First-principles data

| formula | method | remark | result |
|---|---|---|---|
| ZrSi2 on InAlAs2(001) | DFT (r2SCAN) | - | interfacial energy γ -0.0539 J m-2 |
| Sc3Si5 on Ge(111) | DFT (r2SCAN) | - | interfacial energy γ 0.303 J m-2 |
| TiSi2 (010) (Cmcm)/rhombohedral Bi2Se3 (0001) junction | r2SCAN+rVV10 | - | shortest interatomic distance across the interface 2.55 Å; interface dipole -0.858 eV |
| tetragonal WSi2 (101)/monoclinic BaBiO3 (010) junction | r2SCAN+rVV10 | this method failed a lab check: work of separation | work of separation per unit area 2.44 J m-2 |
| amorphous Al0.6Ti0.4O1.7 on a GaN substrate | DFT (r2SCAN) | a learned potential made the glass | dielectric layer mass density 3.10 g/cm^3; insulator ε∞ 3.41 |
| Ia-3 AgSbF6(100) on Pm-3m BaSnO3(100) | r2SCAN+rVV10 | - | work of separation per unit area 0.970 J m-2; shortest interatomic distance across the interface 2.30 Å; interface dipole 0.622 eV |
| Tb contact to CdS (000-1) | r2SCAN with HSE06 band edges | this method failed a lab check: a barrier's change between two contacts on one III–V crystal; this method failed a lab check: a barrier's change between two nitrides or other such compounds on Si or Ge; 4f levels left out | Schottky barrier Φn 0.348 eV; Schottky barrier Φp 1.82 eV |
| monolayer SnS2 on Ti(0001) | r2SCAN+rVV10 | the sheet didn't stay whole | rigid work of separation 9.19 J m-2; equilibrium interlayer distance deq 1.52 Å; WF of the contact 4.68 eV; sheet-induced vacuum level shift 1.39 eV |